Calculated properties

Formula  Space group  Case  Functional  Remark  Result
orthorhombic RbLaF4  Pnma, #62  positive charge carriers (holes)  r2SCAN + SOC  The holes are so heavy that they may hop rather than move in bands, which the calculation assumes  peak relaxation-time-normalized power factor at 300 K 6.5 ×10¹⁰ W/(m K² s); peak relaxation-time-normalized power factor at 600 K 6.0 ×10¹⁰ W/(m K² s); peak relaxation-time-normalized power factor at 900 K 5.4 ×10¹⁰ W/(m K² s)
trigonal LiTbCu2P2  P-3m1, #164  -  r2SCAN meta-GGA  -  maximum phonon energy 48 meV
monoclinic CsCrCl3  C2/c, #15  chlorine 2p core state, reference: BiOCl, in space group 129  r2SCAN meta-GGA  -  binding energy below the valence band edge 198.48 eV; core-level shift 2.98 eV; initial-state contribution to the core-level shift 2.43 eV; final-state part of the XPS binding energy shift 0.54 eV
CdZnSi2P4  I-4  -  r2SCAN meta-GGA  -  frequency of the strongest Raman-active phonon 172 1/cm; strongest Raman peak area as % of total spectral area 23; scattering efficiency of the strongest Raman line 390 ×10⁻⁹ per cm per sr; total Raman scattering efficiency 1700 ×10⁻⁹ per cm per sr; average electronic dielectric constant 9.63